molybdenum (110) (clean starting surface, added nitrogen coverage 4.8 nm⁻²), recoil ejection of Mo from the surface, Mo launched straight out along the surface normal, E_recoil = 10.45 eV, 10×Mo-Mo + 2×Mo-N bonds, 0.94 Å under the highest atom, A = 0.84 nm², T = 0 K, one run; r²SCAN molecular dynamics; force pulling the Mo back (at 13.08 fs): 3.55 eV/Å; force pulling the Mo back (at 23.96 fs): 1.85 eV/Å; force pulling the Mo back (at 37.92 fs): 2.51 eV/Å; force pulling the Mo back (at 50.6 fs): 2.76 eV/Å; force pulling the Mo back (at 67.28 fs): 2.52 eV/Å; force pulling the Mo back (at 86.92 fs): 2.29 eV/Å